Calculated properties

tungstenite (tungsten disulphide) (P6_3/mmc), N atom occupying a S lattice site (NS), 2H polytype, lattice parameters from experiment, C3v defect in the 0 charge state by DFT-PBEsol → mean N–W distance (defect N to 3 W neighbours) 2.010 angstrom